## zinc monoxide (ZnO), P_O defect, charge 0, Cs symmetry
RPBE at r2SCAN's lattice results
remark: may depend on the cell's size and k-points
average distance between the defect P atom and 4 neighboring Zn atoms: 2.242 Å